First-principles data

At the HSEsol level, MnCoSe₂ (#122) shows a largest atomic moment of 4.34 μB, a magnetisation of 0.25 T and a lead of parallel spins over the best other order of -125 meV per magnetic atom.
At the DFT-r2SCAN level, V7Fe9Sb8 (F-43m) shows a largest atomic moment of 3.19 μB, a magnetisation of 0.19 T and a size of the spin polarisation at Fermi level of 77 %.